Computed values

[r²SCAN+rVV10] CsTiS2 (space group Ama2): distance to the next valence band of its spin = 0.00 eV
[r²SCAN+rVV10] AgCu2ThCl8 (space group P-1): distance to the next valence band of its spin = 0.04 eV
[r²SCAN] Cs2Cu(SO4)2·6H2O Tutton's salt: distance to the next valence band of its spin = 0.00 eV, distance to the valence top of the other spin = 0.66 eV
[r²SCAN+U+rVV10] Rb2SrMnI6 (space group R-3): distance to the next valence band of its spin = 0.00 eV
[r²SCAN+U] Ni1 O6 Sn1 Te1 (space group P-31c, trigonal): distance to the next valence band of its spin = 0.11 eV
[r²SCAN+rVV10] BaMnSe2 (space group P21/c): distance to the next valence band of its spin = 0.00 eV
[r²SCAN+U] CuMg30FeO32 (space group P4/mmm): distance to the next valence band of its spin = 0.62 eV, distance to the valence top of the other spin = 0.30 eV
[r²SCAN+U] CsRb2UF8 (space group I-4m2): distance to the next valence band of its spin = 2.05 eV, distance to the valence top of the other spin = 2.07 eV
[r²SCAN+U] NiCrO4·H2O (space group C2/c, monoclinic): distance to the next valence band of its spin = 0.19 eV
[r²SCAN+U] hexagonal perovskite Ba3Cr2WO9: distance to the next valence band of its spin = 0.00 eV
[r²SCAN+U] Al1 Cu2 Fe1 O4 (space group P-3m1, trigonal): distance to the next valence band of its spin = 0.00 eV
[r²SCAN+U] vonsenite (Fe3O2(BO3)): distance to the next valence band of its spin = 0.00 eV
[r²SCAN+U] O3 V1 Zn1 (space group Pnma, orthorhombic): distance to the next valence band of its spin = 0.00 eV
[r²SCAN] Fe1 H4 Rb1 (space group C2/m, monoclinic): distance to the next valence band of its spin = 0.19 eV
[r²SCAN+rVV10] C10H10Cl5FeN2 (space group Ama2, orthorhombic): distance to the next valence band of its spin = 0.23 eV
[r²SCAN+rVV10] Cs2 S5 U2 (space group Cmce, orthorhombic): distance to the next valence band of its spin = 0.05 eV
[r²SCAN+U] Cr1 K1 O4 Sn1 (space group Pm, monoclinic): distance to the next valence band of its spin = 0.16 eV
[r²SCAN+U] beta-MnB4O7: distance to the next valence band of its spin = 0.05 eV
[r²SCAN+U] Cl2 F1 Rb1 V1 (space group P4/mmm, tetragonal): distance to the next valence band of its spin = 0.00 eV
[r²SCAN+U] Ge1 Na1 O5 W1 (space group C2/c, monoclinic): distance to the next valence band of its spin = 0.00 eV
[r²SCAN+U] MgFeF4 (space group P-1): distance to the next valence band of its spin = 1.96 eV, distance to the valence top of the other spin = 0.35 eV
[r²SCAN+rVV10] BaGdCuTe3 (space group Cmcm): distance to the next valence band of its spin = 0.02 eV
[r²SCAN] F6 Pu1 Rb1 Tl2 (space group P2_1/c, monoclinic): distance to the next valence band of its spin = 0.00 eV
[r²SCAN] Hf1 Ir1 Li4 O6 (space group C2, monoclinic): distance to the next valence band of its spin = 0.22 eV
[r²SCAN+U] O3 V1 Y1 (space group C2/c, monoclinic): distance to the next valence band of its spin = 0.04 eV
[r²SCAN+U] Ba3 O9 V2 Zr1 (space group C2, monoclinic): distance to the next valence band of its spin = 0.00 eV
[r²SCAN] Ag4 Cu1 F6 (space group P4/mnc, tetragonal): distance to the next valence band of its spin = 0.00 eV, distance to the valence top of the other spin = 0.34 eV
[r²SCAN] Ir1 O6 Rb1 Sb1 (space group P312, trigonal): distance to the next valence band of its spin = 0.10 eV
[r²SCAN+U] Ba1 Fe2 O12 Se4 (space group P2/c, monoclinic): distance to the next valence band of its spin = 0.00 eV
[r²SCAN] Cr1 In1 Mg1 S4 (space group Imma, orthorhombic): distance to the next valence band of its spin = 0.04 eV
[r²SCAN+U] NaFe2(HPO4)(PO4) (space group P-1): distance to the next valence band of its spin = 0.00 eV, distance to the valence top of the other spin = 0.11 eV
[r²SCAN] Cu3 O5 Sr2 (space group Immm, orthorhombic): distance to the next valence band of its spin = 0.04 eV